DFT results

1. a-In-Ga-O (cation ratio In:Ga = 2:1), In atom (with a share of the trapped electrons; neighbours O at 2.16, 2.19, 2.26, 2.29 and 2.35 Å; nearest metal In at 2.75 Å; 2.08 Å from the defect) at an O vacancy (charge 0; the missing O was bonded to 4 In; nearest metals In at 1.8 Å, In at 2.1 Å, In at 2.3 Å, In at 2.7 Å and Ga at 3.7 Å): DFT-r2SCAN (remark: such values missed their lab check, which had only other elements; a learned potential made the glass) C_Q(¹¹⁵In) -233 MHz, asymmetry parameter of the nuclear quadrupole interaction 0.36
2. amorphous In-Zn oxide (In:Zn = 5:1), In atom (bonded to 5 O; 3.49 Å from the defect) at an O vacancy with one H 2.8 Å away (charge -1; as H on metal; the missing O was bonded to 2 In and 1 Zn; the metals nearest to the vacant site are In at 1.8 Å, Zn at 1.9 Å, In at 2.5 Å, Zn at 2.7 Å and In at 3.6 Å): LAK on r2SCAN geometries (remark: such values missed their lab check, which had only other elements; a learned potential made the glass; it may ionize in a larger cell; metals trap two of the electrons, and in HSE06 such forms are almost never as stable as charge +1) C_Q(¹¹⁵In) -128 MHz